Simulation summary

r2SCAN on HSE06 geometries gives Si on B's site next to a vacancy of B in BN [F-43m] (charge +1, spin 3/2, about Cs symmetry, nucleus: B with 4 N at 1.52 to 1.57 Å, 4.13 Å from the atom with the most spin, mean of 2 alike) (remark: in a test radical the isotropic part was over 25% off the all-electron value) an isotropic component of the boron-11 hyperfine interaction of -7.69 MHz and a ¹¹B anisotropic hyperfine constant b (A∥ = a + 2b) of 1.05 MHz.